{"formula": "indium aluminum oxide InAl3O6", "sg": "R3", "xc": "PBEsol", "directionally averaged hole effective mass (harmonic mean) [mₑ]": 2.086}